We ran r2SCAN on HSE06 geometries on Be on C's site next to Mg on C's site in C [Fd-3m] (charge +1, spin 1/2, about Cs symmetry) and found that its spin population summed over all Be atoms is 0.00 electrons, its spin population summed over all C atoms is 0.95 electrons and its spin population summed over all Mg atoms is 0.05 electrons. We ran DFT-r2SCAN on an O atom (bonded to 3 In and 1 Ga at 1.92 to 2.25 Å) in amorphous indium gallium oxide with an atomic In:Ga ratio of 2:1 (defect-free, quenched sample 7) (remark: such values missed their lab check; a learned potential made the glass) and found that its C_Q (e²qQ/h) of ¹⁷O is -1.81 MHz and its quadrupolar asymmetry parameter η$_{Q}$ is 0.32. When the gas-phase reaction MoH2Cp2 + Si(OCH3)(OSiH3)3 → MoH(OSi(OSiH3)3)Cp2 + CH4 (second reactant: a molecular model of a methoxy group; surface modeled: silica) is calculated with ωB97M-V//ωB97X-D3(BJ) (remark: not checked against measurements), the H(TS) − ΣH(isolated starting reactants) at 298 K for step 1 of 2 on the singlet path is 271.4 kJ mol⁻¹. We ran PBE0-D3(BJ)/SMD//B3LYP-D4 on the aqueous oxidation of the Si-P bond of SiH2(OH)-PH2 (a cluster model of phosphorus-doped silicon) by H2O2 with NH3 (3 further explicit waters, etchant at 1 mol/L, its parts already together, multistep oxidation) (remark: this method missed its lab check; the change with temperature is unreliable) and found that its log10 of the pseudo-first-order Eyring rate constant per bond in s⁻¹ at 80 °C and 1 mol/L preassociated etchant is 3.6. When a N substitutional on O complexed with an Al substitutional on Ge in argutite (germanium(IV) oxide) (charge +1, spin 1/2, about C1 symmetry, nucleus: O with 2 Ge at 1.85 to 1.87 Å and 1 Al at 1.92 Å, 2.39 Å from the atom with the most spin) is calculated with r2SCAN on HSE06 geometries (remark: this charge is never the stable one; in a test radical the isotropic part was over 25% off the all-electron value), the ¹⁷O Fermi contact term is -14.3 MHz and the anisotropic ¹⁷O hyperfine coupling constant b (A∥ = a + 2b) is -14.1 MHz. When the band of the rock of CH3 bonded to Si (the lower in wavenumber of 2 such; 3 modes per cell) at the reacting site after the step SiMe3* → SiMe2* + Me* (earlier: SiMe3(NMe2) dissociates at its bond to NMe2) on bare Al(111) (1.1 nm² cell) is calculated with r2SCAN+rVV10 (remark: such values missed their lab check in r2SCAN+rVV10; the product may have lower forms), the intensity-weighted band centre (harmonic) is 757 1/cm and the ω$_{harm}$ (D in place of H) is 594 1/cm. When the etch step (*Si)2(*SiH)SiF + HF(g) + H2O(g) → (*Si)2SiF2 + *SiH2 + H2O(g) (HF breaking the Si-Si dimer bond, with H2O as the proton's relay) on H-terminated Si(100)-(2×1), one H per dimer atom (1.18 nm² cell) is calculated with transition-state theory on ωB97M-V//r2SCAN+rVV10 (remark: r2SCAN+rVV10 missed its lab check on barriers), the lg(k/s⁻¹) at 25 °C, reactant already adsorbed is -8.0 and the lg(k/s⁻¹) at 250 °C, reactant already adsorbed is 0.3. When an O atom (bonded to 3 In and 1 Zn; 2.90 Å from the defect) at interstitial H (charge +1; as a hydroxyl; nearest metals Zn at 2.5 Å, Zn at 2.5 Å, Zn at 2.5 Å, In at 2.7 Å and In at 2.8 Å) in amorphous indium zinc oxide with an atomic In:Zn ratio of 1:1 is calculated with DFT-r2SCAN (remark: such values missed their lab check; a learned potential made the glass; includes a lasting rearrangement of the glass), the C_Q (e²qQ/h) of ¹⁷O is -3.04 MHz and the quadrupolar asymmetry parameter η$_{Q}$ is 0.54. When an ordered monolayer of the phosphonic acid C11H25O3P (R-PO(OH)2 → RPO3H* + H*, R = undecyl, H* on a surface anion) on pristine (110) surface of rutile SnO$_{2}$ (2.33 molecules per nm², 1 per cell) is calculated with rev-vdW-DF2 (remark: this kind of calculation missed its lab check; sensitive to the slab's thickness; such tilts were far too large; protons moved, so the layer isn't quite the equation's product), the tail-group tilt (from surface normal) is 65 degrees. When polar orthorhombic (Pca21) HfO2 with Mg on 3.12% of the cation sites and Ta on 6.25% of the cation sites (stress-free, one quasi-random Hf29Ta2MgO64 cell) is calculated with DFT-PBEsol (remark: not checked against measurements), the mean electronic dielectric constant is 5.17. When an Ag substitutional on Si in silicon carbodiimide nitride [Aea2, #41] is calculated with DFT-r2SCAN (remark: the spin is unsure), the unpaired-spin count for q = +2 is 1, the unpaired-spin count for q = +1 is 0.0, the unpaired-spin count for q = -2 is 1, the unpaired-spin count for q = -3 is 0.0, the μ_Ag in the PAW sphere at defect charge state q = +2 is 0.06 μB and the μ_Ag in the PAW sphere at defect charge state q = -2 is 0.36 μB. We ran RPBE//rev-vdW-DF2 on cyclo[CHCHCHCHCHCHCHCH] adsorbate on the Al/Cu-terminated (001) surface of CuAl in its η2 phase (axis setting b < c < a) (remark: the same calculation in rev-vdW-DF2 missed its lab check on binding energies) and found that its adsorption free energy in the harmonic approximation at 200 °C and 10 Pa is 0.22 eV, its adsorption free energy in the harmonic approximation at 300 °C and 10 Pa is 0.50 eV and its adsorption free energy in the harmonic approximation at 400 °C and 10 Pa is 0.77 eV.